When BaTbAgTe3 (barium terbium silver telluride) (No. 63) is calculated with r²SCAN+rVV10, the mean Bader charge (Ag) is 0.00 e, the mean Bader charge (Ba) is 1.42 e, the mean Bader charge (Tb) is 1.78 e and the mean Bader charge (Te) is -1.06 e. When ZnNiF4 (C2/c) is calculated with r²SCAN+U, the mean Bader charge (Zn) is 1.53 e, the mean Bader charge (Ni) is 1.51 e and the mean Bader charge (F) is -0.76 e. When Pd6Sb2P (No. 189) is calculated with DFT-r2SCAN, the mean Bader charge (Pd) is -0.14 e, the mean Bader charge (Sb) is 0.44 e and the mean Bader charge (P) is -0.05 e. We ran r²SCAN+rVV10 on Ba4LaS5 (barium lanthanum sulfide) (No. 87) and found that its mean Bader charge (Ba) is 1.39 e, its mean Bader charge (La) is 1.84 e and its mean Bader charge (S) is -1.48 e. When Na2Li2MoO4 (sodium lithium molybdenum oxide) (No. 2) is calculated with r²SCAN+U, the mean Bader charge (Na) is 0.86 e, the mean Bader charge (Li) is 0.88 e, the mean Bader charge (Mo) is 2.25 e and the mean Bader charge (O) is -1.43 e. When C10H8Br2CdCl2N2 (No. 14) is calculated with r²SCAN+rVV10, the mean Bader charge (N) is -1.33 e, the mean Bader charge (H) is 0.11 e, the mean Bader charge (Cd) is 1.15 e, the mean Bader charge (C) is 0.23 e, the mean Bader charge (Br) is -0.62 e and the mean Bader charge (Cl) is -0.23 e. We ran DFT-r2SCAN on ordered Sr0.25Ca0.75Pt2 (No. 160) and found that its mean Bader charge (Sr) is 1.37 e, its mean Bader charge (Ca) is 1.42 e and its mean Bader charge (Pt) is -0.70 e. When LiTlSr2Br6 (lithium thallium strontium bromide) (No. 146) is calculated with r²SCAN+rVV10, the mean Bader charge (Li) is 0.92 e, the mean Bader charge (Tl) is 0.66 e, the mean Bader charge (Sr) is 1.60 e and the mean Bader charge (Br) is -0.80 e. When the Sc-Ni-Cu compound Sc3Ni7Cu2 (No. 166) is calculated with DFT-r2SCAN, the mean Bader charge (Sc) is 1.57 e, the mean Bader charge (Ni) is -0.58 e and the mean Bader charge (Cu) is -0.32 e. When the Zr-Rh-Au compound ZrRhAu (No. 194) is calculated with DFT-r2SCAN, the mean Bader charge (Zr) is 1.75 e, the mean Bader charge (Rh) is -1.00 e and the mean Bader charge (Au) is -0.75 e. We ran r²SCAN+U on MgV6O15 (magnesium vanadium oxide) (No. 1) and found that its mean Bader charge (Mg) is 1.79 e, its mean Bader charge (V) is 2.29 e and its mean Bader charge (O) is -1.03 e. We ran DFT-r2SCAN on the Hf-Ti-Ta-Nb compound Hf2Ti4TaNb2 (No. 2) and found that its mean Bader charge (Hf) is 0.59 e, its mean Bader charge (Ti) is 0.59 e, its mean Bader charge (Ta) is -1.42 e and its mean Bader charge (Nb) is -1.07 e. We ran r²SCAN+U on Cs2VF6 (cesium vanadium fluoride) (No. 63) and found that its mean Bader charge (Cs) is 0.94 e, its mean Bader charge (V) is 2.43 e and its mean Bader charge (F) is -0.72 e. When the Ba-Pd-In compound BaPd6In4 (No. 187) is calculated with DFT-r2SCAN, the mean Bader charge (Ba) is 1.26 e, the mean Bader charge (Pd) is -0.51 e and the mean Bader charge (In) is 0.45 e. We ran DFT-r2SCAN on Ag2US3 (silver uranium sulfide) (No. 12) and found that its mean Bader charge (Ag) is 0.40 e, its mean Bader charge (U) is 2.12 e and its mean Bader charge (S) is -0.97 e. We ran DFT-r2SCAN on VNiRuGa (I-4m2) and found that its mean Bader charge (V) is 1.12 e, its mean Bader charge (Ni) is -0.38 e, its mean Bader charge (Ru) is -0.90 e and its mean Bader charge (Ga) is 0.17 e. When La3CoO7 (Cmcm) is calculated with r²SCAN+U, the mean Bader charge (La) is 2.15 e, the mean Bader charge (Co) is 1.74 e and the mean Bader charge (O) is -1.17 e. When CrFeAlB2 (chromium iron aluminum boride) (No. 38) is calculated with DFT-r2SCAN, the mean Bader charge (Cr) is 0.37 e, the mean Bader charge (Fe) is -0.10 e, the mean Bader charge (Al) is 1.75 e and the mean Bader charge (B) is -1.01 e. We ran DFT-r2SCAN on antiferroelectric orthorhombic PbHfO3 and found that its mean Bader charge (Pb) is 1.38 e, its mean Bader charge (Hf) is 2.71 e and its mean Bader charge (O) is -1.36 e. We ran DFT-r2SCAN on AgRh2Se4 (Fd-3m) and found that its mean Bader charge (Ag) is 0.33 e, its mean Bader charge (Rh) is 0.34 e and its mean Bader charge (Se) is -0.25 e. When the Zr-Al compound ZrAl (No. 57) is calculated with DFT-r2SCAN, the mean Bader charge (Zr) is 0.99 e and the mean Bader charge (Al) is -0.99 e. We ran r²SCAN+U on CoV2O6 (cobalt vanadium oxide) (No. 14) and found that its mean Bader charge (Co) is 1.50 e, its mean Bader charge (V) is 2.35 e and its mean Bader charge (O) is -1.03 e. When the Ti-Ni-Cu compound TiNiCu (No. 62) is calculated with DFT-r2SCAN, the mean Bader charge (Ti) is 1.41 e, the mean Bader charge (Ni) is -0.81 e and the mean Bader charge (Cu) is -0.60 e. When Sr2Pd4Sn3As (P-4m2) is calculated with DFT-r2SCAN, the mean Bader charge (Sr) is 1.44 e, the mean Bader charge (Pd) is -0.76 e, the mean Bader charge (Sn) is 0.21 e and the mean Bader charge (As) is -0.46 e.